{"formula": "monoclinic BaHBrCl", "sg": "Pm", "xc": "evGW@r2SCAN", "calculated band gap [eV]": 8.35}
{"formula": "wolframite-type MgWO4", "case": "bismuth dopant on a magnesium site, 1 in 4", "xc": "vdW-DF2", "remark": "doubtful: it includes the strain energy of another functional's geometry", "substitutional energy [eV]": 6.03}